First-principles data

1. C6H13ClN2 in Cmc21, under 1 GPa: TASK calculated E_g (direct) 6.513 eV
2. SiGe in P-6m2, -0.75% isotropic strain within the (10-10) plane: DFT-HSE06 calculated E_g (direct) 1.401 eV, strain energy 1.661 meV atom⁻¹, mean in-plane stress (negative in compression) -1.559 GPa
3. Ga3Al2P4Sb in Imm2, +4.5% isotropic strain within the (001) plane: DFT-HSE06 calculated E_g (direct) 1.326 eV, strain energy 34.18 meV atom⁻¹, mean in-plane stress (negative in compression) 5.217 GPa
4. InNbO4 in P2/c: DFT (LDA) calculated E_g (direct) 3.289 eV
5. Sr3Bi2Te6 in R-3m: r2SCAN+D3(BJ) calculated E_g (direct) 0.838 eV
6. NiN4H6O4 in C2/m: GAM calculated E_g (direct) 1.847 eV
7. ScAgV2O7 in C2: DFT-HSE06 calculated E_g (direct) 3.707 eV
8. Li2SrNb2O7 in I4/mmm: DFT-HSE06 calculated E_g (direct) 3.461 eV
9. C18H12P4 in P-1, under 2 GPa: r2SCAN+D3(BJ) calculated E_g (direct) 0.462 eV
10. SrLiSb in P63/mmc: WC calculated E_g (direct) 1.260 eV
11. Pb3SnSe3Te in Amm2, -1% isotropic strain within the (001) plane: TASK calculated E_g (direct) 0.623 eV
12. NaSrSbCl6 in P312: DFT-PBEsol calculated E_g (direct) 3.303 eV